SrLaScO4 [I4mm, tetragonal] / HSE06 / calculated energy band gap 4.85 eV
LaMnPdSb2 [P4/nmm, tetragonal] / PBEsol / E_form -0.61 eV per atom
ScC3O6H3 [R3m, rhombohedral] / PBEsol / volume 8.5 Å^3/atom
ordered Sr1.5Ca1.5Zn [Pmmm, orthorhombic] / PET-OMat-S (machine-learned potential) / ΔE vs. Pmma order 1.219 meV/atom
C11H17NO3 [P1, triclinic] / rVV10 (remark: doubtful: the cell isn't fully relaxed) / direction-averaged hole mass m_h (harmonic mean) 4.475 m0
RuFeP2 [P2_1/m, monoclinic], ε_biax = +1% in the (001) plane / r²SCAN-L / DOS within ~0.2 eV of E_F 0.405 states/eV per atom / spin polarisation of the electronic states near the Fermi level -25.03 % / largest on-site spin moment 0.476 Bohr magnetons
LuPdAl [Pnma], +3% uniaxial strain along [001] / HSE06 / volume 19.2 Å^3/atom
ordered Cs0.5Na0.5BiTi2O6 [Amm2, orthorhombic], ε_biax = -1% in the (001) plane / HSE06 / calculated smallest valence-to-conduction band gap at the same k-point 4.171 eV / E_strain 1.801 meV/atom / ⟨σ_∥⟩ (tension positive) -1.897 GPa
Al7N5As2 [R3m] / MACE-MPA-0 (machine-learned potential) / bulk modulus B 91 GPa
ScAl2Ga2N5 [I-4m2], -1% biaxial strain in the (001) plane / LAK / calculated energy band gap 3.19 eV
antimony trisulfide, 2D sheet, uniaxial strain of +1.6% parallel to the shortest primitive vector / PBEsol+D3 / electron affinity χ 4.38 eV
TaMoN [P4/nmm, tetragonal] / r²SCAN / bulk modulus B 322 GPa